DFT results

subsurface interstitial H under the Si-terminated NiSi2(111) surface, the most weakly bound atom of an adsorbed layer of 9.8 H atoms/nm² (5 per cell), with the others left on the surface, most stable site 2.58 to 5.16 Å deep
functional: RPBE on rescaled rev-vdW-DF2 geometries
remark: the same calculation in rev-vdW-DF2 missed its lab check on pure metals
energy relative to H on the surface: 1.47 eV

amorphous SiO2 with one OH group per six Si atoms (Si36O75H6 model), reaction Si-OH + NH3 → Si-NH2 + H2O of one molecule with one Si-OH bond, attack at Si in 4-fold O coordination, leaving O attached to 1 H and 1 Si with a bond angle of 125°, at one 1.61 Å bond selected for a low-energy TS
functional: rev-vdW-DF2 on r²SCAN+rVV10 geometries
remark: barely checked against measurements; the glass is a bond-switching model; other bonds change too; probably about 0.2 eV too low, to judge by coupled cluster on molecules; includes the molecule's move from another atom, where it may react more easily
activation barrier (from the molecule's lowest state beside the bond): 1.08 eV

a-InGaZnO (In:Ga:Zn = 1:3:6), Zn atom (neighbours O at 1.98, 2.00, 2.03 and 2.10 Å; nearest metal Ga at 3.19 Å; 2.49 Å from the defect) at interstitial H (charge 0; as H on metal; nearest metals Zn at 1.7 Å, In at 2.3 Å, Zn at 2.5 Å, Ga at 2.6 Å and Ga at 3.2 Å)
functional: LAK on r²SCAN geometries
remark: a learned potential made the glass; the structure isn't a minimum in HSE06; this form is never the stable one in HSE06
net s spin on the atom (in its PAW sphere): -0.002 electrons
net p spin on the atom (in its PAW sphere): -0.002 electrons
net d spin on the atom (in its PAW sphere): 0.001 electrons

a-InGaZnO (In:Ga:Zn = 2:2:1), O atom (bonded to 2 Ga and 1 Zn; 3.71 Å from the defect) at interstitial H (charge +1; as a hydroxyl; nearest metals Zn at 2.4 Å, In at 2.4 Å, Zn at 2.6 Å, Ga at 2.7 Å and Zn at 2.9 Å)
functional: DFT-r2SCAN
remark: not checked against measurements; a learned potential made the glass; without the cell's charged background, about 0.2 eV higher per unit of positive charge; with the core hole its sign may differ
initial-state O 1s binding-energy shift (relative to its element's mean in the defect-free film): 0.03 eV
initial-state O 1s binding-energy shift (relative to the same atom without the defect): -0.14 eV

Co/Si-terminated CoSi2(110) with adsorbed HCHO
functional: rev-vdW-DF2
remark: this method missed its lab check
adsorption energy (negative if bound): -1.95 eV
formation energy (against CH4(g), H2O(g) and H2(g)): 0.39 eV

surface of dried amorphous SiO2, with exposed Si atoms under strain and 1.4 free OH per square nanometre, C atom (bonded to 2 H, C and N; one of 2 alike) of intact adsorbed trimethyl(pyrrolidino)silane, adsorption density 0.69 nm⁻²
functional: r²SCAN ΔSCF on r²SCAN+rVV10 geometries
remark: its lab check passed, but had no case like this; one small patch, and a learned potential made the glass; the surface is metastable, as it has a lower form
core-level C 1s binding energy (from the vacuum level of the adsorbate-free surface, calibrated to one measured line): 291.81 eV

AlN [P63mc], growth-type intrinsic stacking fault (I1) on (0001), 3% compressive strain normal to the plane, including the work done against the constant normal stress, periodic repeat of 51 Å
functional: HSE06 on r²SCAN geometries
remark: not checked against measurements
calculated band gap narrowing: 0.239 eV
valence band edge relative to the perfect crystal's: 0.027 eV
conduction band edge relative to the perfect crystal's: -0.211 eV
calculated band gap without the fault: 5.702 eV

gas-phase DEA channel Al(SH)3 + e⁻ → Al(SH)2⁻ + SH
functional: B2GP-PLYP-D3(BJ)//ωB97X-D3(BJ)
remark: not checked against measurements
thermochemical threshold energy at 0 K: 1.99 eV

a-InGaZnO (In:Ga:Zn = 3:1:1), O atom (bonded to 2 In and 1 Ga; 2.87 Å from the defect) at an O vacancy holding one H (charge +1; as H on metal; the missing O was bonded to 2 In and 2 Zn; nearest metals Zn at 2.0 Å, In at 2.1 Å, In at 2.4 Å, Zn at 2.6 Å and Zn at 3.1 Å)
functional: LAK on r²SCAN geometries
remark: such values missed their lab check; a learned potential made the glass
quadrupole coupling C_Q of ¹⁷O: 1.82 MHz

surface decomposition of HCHO* to HCO* + H* on the Al termination of θ-CuAl2(001)
functional: rev-vdW-DF2
remark: not checked against measurements
reaction energy (each species adsorbed separately): 0.67 eV

aqueous conversion of [Sb(H2SiO4)(OH)2(H2O)]⁻ (seesaw, singlet, ligand bound by 1 O, protonated at O ×2) to [Sb(H2SiO4)(OH)2]⁻ (trigonal pyramidal, singlet, ligand bound by 1 O, protonated at O ×2), balanced by liquid water; ligand, in any protonation state: silicate
functional: LC-ωPBE-D3(BJ)/SMD//B3LYP-D4 with no outer waters
remark: not checked against measurements
standard Gibbs energy change at 25 °C: -1.4 kJ/mol

bare Pt(111), tetrakis(dimethylamido)hafnium adsorbed on a full inhibitor layer of 3-hexyne (bound by hexyne → C6H9* + ½ H2; 3.0 per nm²), 1.67 nm² cell
functional: transition-state theory on optB88-vdW//r²SCAN+rVV10
remark: not checked against measurements; with estimated vibrations
Arrhenius activation energy of molecular desorption (250 °C): 0.84 eV
log10 of the rate constant of molecular desorption in s⁻¹ (150 °C): 9.0
log10 of the rate constant of molecular desorption in s⁻¹ (250 °C): 11.0
log10 of the rate constant of molecular desorption in s⁻¹ (350 °C): 12.3

non-crystalline Al2O3 with 7.2 surface OH groups per square nanometer, reaction [C4H10Si]H* + MoCl5 → [C4H10Si]MoCl4* + HCl at a full inhibitor layer of butylsilane (bound by SiH3(nBu) + H* → SiC4H11* + H2; 2.7 per nm²), less one molecule per cell,, lateral cell area 1.11 nm², under 10 Pa of gas
functional: transition-state theory on optB88-vdW//r²SCAN+rVV10
remark: not checked against measurements; one patch of a glass that a learned potential made; the slab has a lower form; with estimated vibrations
log10 of the net rate per site in s⁻¹, ignoring competing reactions (250 °C): 0.6
log10 of the net rate per site in s⁻¹, ignoring competing reactions (400 °C): 0.4
log10 of the net rate per site in s⁻¹, ignoring competing reactions (550 °C): 0.3

monoclinic Ga2O3, Ge on the Ga site (GeGa), Ga_tet site, +1 charge state, n_def = 1×10²⁰ cm⁻³, scattering by free carriers not included, isotropic average
functional: PBEsol (partly with r²SCAN force constants) + T-matrix and Boltzmann transport
remark: the same calculation in r2SCAN missed its lab check on dopants that give free carriers; the defect's scattering is probably a little low
lattice thermal conductivity at 200 K: 27.5 W/(m K)
lattice thermal conductivity at 400 K: 11.9 W/(m K)
lattice thermal conductivity at 600 K: 7.73 W/(m K)

gaseous SiI, name: iodosilylidyne radical
functional: r²SCAN-D4//ωB97X-D3(BJ)
remark: not checked against measurements
vertical ionization energy: 7.39 eV
vertical electron affinity: 1.43 eV
adiabatic electron affinity: 1.62 eV
anion vertical detachment energy: 1.71 eV

the gas-phase dissociative ionization e⁻ + IrCp(C4H6) → Ir(C4H6)⁺ + Cp + 2 e⁻, ligand: butadiene
functional: B2GP-PLYP-D3(BJ)//ωB97X-D3(BJ)
remark: not checked against measurements
thermochemical threshold energy at 0 K: 11.91 eV

the gas-phase dissociative ionization e⁻ + Mo(NtBu)2H2 → Mo(NtBu)H2⁺ + NtBu + 2 e⁻
functional: ωB97M-V//ωB97X-D3(BJ)
remark: not checked against measurements; the double hybrid and the other functionals disagree
thermochemical threshold energy at 0 K: 11.71 eV

Cu [Fm-3m], F interstitial (F_i)
functional: DFT-r2SCAN
remark: not checked against measurements
formation energy relative to that of F's most stable site: 0.89 eV

adsorbate-free W(100), one impact of a neutral 15 eV He atom, incident along the normal, on a line that passes 1.63 Å from W at the top and 1.06 Å from W 1.5 Å below the top, slab at 0 K, at the moment of the greatest force on the projectile
functional: r²SCAN molecular dynamics
remark: one trajectory, not a mean
force on the projectile: 37.6 eV/Å
distance from the projectile to the nearest W atom: 1.18 Å
depth of the projectile (below the host's highest atom, negative above it): 1.47 Å
kinetic energy of the projectile: 1.40 eV

AlI4 adsorbate on Al3Ti(110), Al-terminated
functional: r²SCAN+rVV10//rev-vdW-DF2
remark: the same calculation in rev-vdW-DF2 missed its lab check; a pose with a barely broken bond is lower; some starts fell apart, so it may be short-lived
formation energy (against Al(s), HI(g) and H2(g)): -5.85 eV

otherwise clean Si0.5Ge0.5(001)-2×1 with its in-plane lattice constant fixed to that of Si (strain −2.0%), reaction Cl* + H* → HCl(g) (recombinative desorption) at the two atoms of one dimer (Ge-Cl and Ge-H), in-plane supercell area 2.36 nm²
functional: r²SCAN+rVV10
remark: one random arrangement of the alloy; the reference surface relaxed to a lower form
zero-point correction to the activation barrier: -0.08 eV
zero-point correction to the reaction energy (to the separated products): -0.06 eV

HCHO adsorbed on Ir(111)
functional: r²SCAN+rVV10//rev-vdW-DF2
remark: the same calculation in rev-vdW-DF2 missed its lab check; some starts fell apart, so it may be short-lived
adsorption energy (negative if bound): -1.33 eV
formation energy (against CH4(g), H2O(g) and H2(g)): 1.28 eV

gas-phase dissociative electron attachment e⁻ + ZrCl2(NMe2)2 → ZrCl(NMe2)2 + Cl⁻
functional: ωB97M-V//ωB97X-D3(BJ)
remark: not checked against measurements
thermochemical threshold energy at 0 K: 1.65 eV

B31 NiSi, Cd on the Ni site (CdNi)
functional: DFT-PBEsol
remark: not checked against measurements
lowest principal value of the elastic dipole (positive if it expands the crystal): 11.8 eV
middle principal value of the elastic dipole (positive if it expands the crystal): 15.8 eV
highest principal value of the elastic dipole (positive if it expands the crystal): 15.8 eV

Cu2O(100) surface bearing 5.6 bridging OH groups per nm², representing the native oxide of copper, reaction O-H* + AlMe3 → O-AlMe2* + CH4 (AlMe3 = trimethylaluminium), in-plane cell area 1.43 nm²
functional: optB88-vdW//r²SCAN+rVV10
remark: not checked against measurements
reaction energy (from the separated reactants to the adsorbed products): -2.33 eV
reaction energy (from the separated reactants to the separated products): -2.03 eV
reaction energy (from the separated reactants to the separated products, with the surface annealed): -2.28 eV
desorption energy of the gaseous product: 0.29 eV

reaction 17 CuAl2(s) + Cu(acac)2(g) → 4/3 Al2O3(s) + 10/3 Al4C3(s) + 18 CuAl(s) + 7 H2(g), acac: acetylacetonate
functional: optB88-vdW//rev-vdW-DF2
remark: this method missed its lab check, putting depositions too far uphill
electronic reaction energy: -19.95 eV
reaction free energy with each gas at 1 bar (200 °C): -23.18 eV
reaction free energy with each gas at 1 bar (300 °C): -23.49 eV
reaction free energy with each gas at 1 bar (400 °C): -23.81 eV

bare Ru(0001), surface Ru atom (bonded to 9 Ru, and to C of the adsorbate; level with the adsorbate-free surface's top heavy atom) beside the adsorbed product of the step aniline → NHPh* + H* (aniline dissociates at a bond to H), coverage 0.99 per nm²
functional: PBEsol ΔSCF on r²SCAN+rVV10 geometries
remark: its lab check passed, but had no case like this; the product may have lower forms
core-level Ru 3d5/2 binding energy (from the Fermi level, calibrated to one measured line): 279.77 eV
core-level Ru 3d5/2 binding-energy shift (relative to the substrate's own line): -0.22 eV

the aqueous cleavage of the Ge-Si bond of Ge(GeH3)(SiH3)(OH)-SiH3 (a cluster model of SiGe) by HF, 3 further explicit waters, etchant at 1 mol/L, direct path with no adduct
functional: LC-ωPBE-D3(BJ)/SMD//B3LYP-D4
remark: this method missed its lab check; ωB97M-V's barriers for Ge and SiGe are far above those from measured etch rates
Gibbs energy barrier at 25 °C (largest rise from the reactants or any minimum reached first): 165.2 kJ/mol
log10 of the Eyring rate per bond in s⁻¹ (25 °C, 1 mol/L of etchant): -16.1

wurtzite AlN with In on 8.33% of the cation sites, (0001) film at -1% biaxial strain, one quasi-random Al44In4N48 cell
functional: DFT-r2SCAN
remark: not checked against measurements
longitudinal sound speed along c at open circuit: 10.50 km/s

initially bare Si(100), with buckled dimers (p(2×2)), then modified (added HCl: 3.4 per nm²), recoil ejection of SiCl from the surface, kick along the outward normal to the group SiCl as a whole, which has 3 Si-Si bonds to the surface and whose Si lies 1.95 Å below the highest atom, 1.18 nm² cell at 0 K
functional: PBEsol on r²SCAN geometries
remark: the same calculation in r2SCAN missed its lab check on differences between elements' cohesive energies
frozen-atom removal energy (to take neutral SiCl far away with every atom frozen): 6.25 eV

hydroxylated (-111) surface of monoclinic ZrO2, with 4.5 bridging OH groups per nm², reaction aniline → NHPh* + H* (by N-H scission), lateral cell area 1.33 nm², under 10 Pa of gas
functional: transition-state theory on ωB97M-V//r²SCAN+rVV10
remark: r2SCAN+rVV10 missed its lab check on sticking probabilities; includes a rearrangement of the surface; the product can fall back, so it assumes a further step that takes 1 s; with estimated vibrations
log10 of the net rate per site in s⁻¹, ignoring competing reactions (150 °C): -9.6
log10 of the net rate per site in s⁻¹, ignoring competing reactions (250 °C): -7.9
log10 of the net rate per site in s⁻¹, ignoring competing reactions (350 °C): -7.4
log10 of the net rate per site in s⁻¹, ignoring competing reactions (450 °C): -8.3

Ba-doped m-Hf0.5Zr0.5O2 (P21/c), 3.12 cat% Ba, with 1.56% compensating O vacancies, on a (001) polar-phase template at +1% epitaxial strain, in its own energetically favored orientation, one Zr16Hf15BaO63 quasirandom configuration
functional: HSE06 on r²SCAN+rVV10 geometries
remark: not checked against measurements
calculated band gap (counting any defect levels): 5.38 eV